Computed values

* InMnF3 in Ama2: r²SCAN (remark: not the ground state) ΔH_f -2.37 eV per atom
* Rb2LiVBr6 in P-3m1, #164: HSE06 highest spin moment of any atom 1.931 μ_B
* TaRuSi in P21/m, (010) surface, 3.7 Å film: r²SCAN electronic density of states near the Fermi level (within about 0.2 eV) 0.731 states/eV per atom
* AuBi(110) surface in Fm-3m, #225, film 14.4 angstroms in thickness: HSE06 calculated band gap 0.00 eV
* Ni3Al8 in C2/m, #12, neutral Ni vacancy (next to 11 Al and 1 Ni), 33-atom cell, Al-rich growth conditions: HSE06 (remark: doubtful: it includes the strain energy of another functional's geometry) energy of formation 0.68 eV
* FeNi2InC in P4/mmm, neutral In-on-Fe antisite, 30-atom cell, from the pure elements: r²SCAN (remark: not the ground state) energy of formation 2.81 eV
* OsBiSe(010) surface in P2_1/c, #14, film 12.8 angstroms in thickness: HISS calculated E_g^dir 1.048 eV
* SiSbSe3 in R-3, #148, free-standing 2D crystal, 2L: rVV10 directional harmonic mean hole mass ⟨1/m_h*⟩⁻¹ 0.729 m_0